DFT results

When a (111) slab of fcc copper (10.3 Å slab) is calculated with PBE, the D(E) averaged from about 0.2 eV below to about 0.2 eV above EF is 0.323 states/eV per atom. We ran PBE on ScAu3 [P63/mmc] and found that its length of lattice vector a is 5.976 Å, its lattice parameter c is 4.787 Å, its volumetric mass density is 14.27 g cm⁻³, its average nearest-neighbour interatomic distance is 2.949 Å and its shortest interatomic distance d_min is 2.949 Å. We ran r2SCAN on a (11-20) slab of rhombohedral CdPbSTe [R3m] (8.4 Å slab) and found that its surface energy per unit area is 0.22 J/m². When a (11-20) slab of hexagonal RhAl3 [P-6m2] (7.3 Å slab) is calculated with PBEsol, the surface energy per unit area is 1.60 J/m². When rhombohedral ReSTe [R3m] is calculated with PBE+D3(BJ), the D(E) averaged from about 0.2 eV below to about 0.2 eV above EF is 0.751 states/eV per atom and the Fermi-surface average of vF is 3.196 10⁵ m/s. We ran PBE on orthorhombic ordered Pb2Hf0.5Zr0.5SnO6 [Amm2] and found that its electron band mass is 0.44 m_e. When a (0001) slab of trigonal nickel disilicide (NiSi2) [P-3m1] (10.6 Å slab) is calculated with PBEsol, the D(E) averaged from about 0.2 eV below to about 0.2 eV above EF is 0.467 states/eV per atom. We ran r2SCAN on a neutral aluminum vacancy defect (site 2 of 2) in rhombohedral LuGaAl2O6 [R3] (40-atom simulation cell) and found that its average displacement of first-nearest-neighbor atoms away from the defect site is 0.258 Å and its largest host-atom relaxation distance is 0.296 Å.